First-principles data

DFT (r2SCAN) run on brannerite-type MgV2O6 [C2/m] finished: modulus of rigidity = 39.2 GPa, Young modulus = 96.1 GPa, Poisson ratio = 0.23, ρ_calc = 3.65 g/cm^3, K = 30.3 GPa, universal anisotropy index A^U = 5.0
r2SCAN+U run on quadruple perovskite CaCu3Fe4O12 [Im-3] finished: K0 = 200 GPa
DFT (r2SCAN) run on HfNi₅Si [P4/mmm] finished: real permittivity ε′ at 633 nm = 1.1, imaginary dielectric function ε2(633 nm) = 36
DFT (r2SCAN) run on LaCu₉Ag₂ [R3̄m] finished: number of 4d electrons per silver atom in filled states = 9.9, occupied Ag 4d band center relative to the Fermi level = -4.79 eV
DFT (r2SCAN) run on La4NiAg3 [Pmm2] finished: D(EF) = 0.89 per eV per atom
DFT (r2SCAN) run on LaPt₄Zn [F4̄3m] finished: interband part of Im ε(ω) at a photon energy of 3 eV = 15, interband part of Im ε(ω) at a photon energy of 5 eV = 9.2
DFT (r2SCAN) run on BaMg5As4 [P-3m1] finished: formation energy relative to the convex hull = 27 meV/atom, cohesion energy = 3.15 eV atom⁻¹, ρ_calc = 3.86 g/cm^3
DFT (r2SCAN) run on C₁₂H₁₄N₈S₂ [C2/c] finished: Eg (r2SCAN, no SOC) = 3.91 eV
DFT (r2SCAN) run on Y₄Pt₃Ga₁₆ [P4/mmm] finished: interband part of Im ε(ω) at a photon energy of 3 eV = 20, interband part of Im ε(ω) at a photon energy of 5 eV = 9.6
DFT (r2SCAN) run on Rb₂O₂ [Cmce] finished: splitting of the top two valence bands = 0.00 eV
r2SCAN+U run on Sr₂CuPtO₆ [P2₁/c] finished: density of states at the Fermi level with spin-orbit coupling = 0.23 per eV per atom
DFT (r2SCAN) run on Zr₂PdGe₂ [C2/m] finished: real permittivity ε′ at 633 nm = 4.7, imaginary dielectric function ε2(633 nm) = 21
r2SCAN+U run on Rb₂NaU₂O₇ [Cmcm] finished: valence band edge splitting ΔEv between spin channels = 0.97 eV, opposite-spin conduction band edge above the CBM = 0.04 eV
r2SCAN+rVV10 run on K₆OTe₂ [P3̄m1] finished: shortest K–O bond length = 2.58 angstrom, shortest K–Te bond length = 3.58 angstrom
DFT (r2SCAN) run on K₂CeTeO₆ [Fm3̄m] finished: main component Vzz of the EFG tensor at K = 0.00 ×10²¹ V/m², main component Vzz of the EFG tensor at Ce = 0.00 ×10²¹ V/m², main component Vzz of the EFG tensor at Te = 0.00 ×10²¹ V/m², main component Vzz of the EFG tensor at O = 11.0 ×10²¹ V/m², quadrupole asymmetry parameter for oxygen = 0.00, magnitude of e²qQ/h at the O site = 6.81 MHz
DFT (r2SCAN) run on Nb₁₀Mo [C2/m] finished: PDOS(EF) of niobium 4d orbitals per eV per atom of Nb = 1.08, PDOS(EF) of molybdenum 4d orbitals per eV per atom of Mo = 0.75
DFT (r2SCAN) run on Pt₁₂Ga₃Sb [P4/mmm] finished: ΔEf = -0.40 eV atom⁻¹
r2SCAN+U run on AgMo₃O₆(PO₄)₂ [P2₁/m] finished: volume magnetization μ0M = 0.045 T
r2SCAN+U run on RbNp₂Br₁₁ [Ibam] finished: ΔEf = -1.33 eV atom⁻¹
DFT (r2SCAN) run on Ca₂HfRh₅Si₂ [P4/mbm] finished: ΔEf = -0.89 eV atom⁻¹
hybrid DFT (HSE06) run on ScPSe [Pnma] finished: calculated minimum direct band gap = 0.63 eV, calculated energy gap including spin-orbit interaction = 0.15 eV, calculated SOC-corrected minimum direct gap = 0.62 eV
DFT (r2SCAN) run on AlZr₄Se₈ [F4̄3m] finished: real permittivity ε′ at 633 nm = 9.2, imaginary dielectric function ε2(633 nm) = 2.0
r2SCAN+U shifted to the HSE06 gap run on Sr₂CoO₂Cl₂ [I4/mmm] finished: n⊥c (λ = 589 nm) = 1.91, refractive index along the c axis at 589 nm = 1.87
r2SCAN+rVV10 run on Rb₂LiSbS₄ [Fddd] finished: splitting of the top two valence bands = 0.04 eV
DFT (r2SCAN) run on Ti₅TaZn₄ [P4/mmm] finished: ΔEf = -0.17 eV atom⁻¹
r2SCAN+U run on CrF3 [R-3c] finished: largest magnetic moment from the spin density integrated over an atomic sphere = 2.40 μB, average spin splitting in the highest 1 eV of occupied states = 0.015 eV, mean spin-splitting energy over the first 1 eV of the unoccupied bands = 0.006 eV, altermagnetic stabilisation energy, min E_other − min EAM = 2.7 meV per magnetic atom [observed: ordered moment = 3 μB (for Cr, 4.2 K)]
DFT (r2SCAN) run on ZrPd₆Ag [P4/mmm] finished: interband part of Im ε(ω) at a photon energy of 3 eV = 16, interband part of Im ε(ω) at a photon energy of 5 eV = 6.5
DFT (r2SCAN) run on KPdSn [C2/m] finished: unscreened Drude ħω_p = 2.99 eV, unscreened plasma energy (minimum over polarisation directions) = 0.32 eV, lowest volume plasmon energy Ep = 8.39 eV, interband absorption onset energy = 0.31 eV, plasmonic quality factor −ε1/ε2 at 633 nm = 0.20, fraction of incident sunlight absorbed by an opaque specimen = 51 %
r2SCAN+rVV10 run on C₁₇H₁₅BrO₃S [P1̄] finished: electron density-of-states effective mass = 9.4 mₑ, 300 K effective density of conduction-band states NC = 7.3e+20 per cm³, energy separation between the two lowest conduction bands = 0.03 eV, effective mass of a hole (m*h) = 11 mₑ, density of states effective mass of holes = 10 mₑ, effective DOS Nv (T = 300 K) = 7.9e+20 per cm³
r2SCAN+rVV10 run on CsTlAgI3 [P21/m] finished: ΔEf = -0.91 eV atom⁻¹
r2SCAN+U run on Cu2CoTeO6 [C2/c] finished: on-site magnetic moment m_Cu = -0.62 μB, on-site magnetic moment m_Co = 2.48 μB
r2SCAN+U run on MnSbO₄ [Pnc2] finished: electron density-of-states effective mass = 4.1 mₑ, 300 K effective density of conduction-band states NC = 2.1e+20 per cm³, energy distance to the next-lowest conduction band with the same spin orientation = 1.38 eV, effective mass of a hole (m*h) = 6.3 mₑ, density of states effective mass of holes = 4.7 mₑ, effective DOS Nv (T = 300 K) = 2.6e+20 per cm³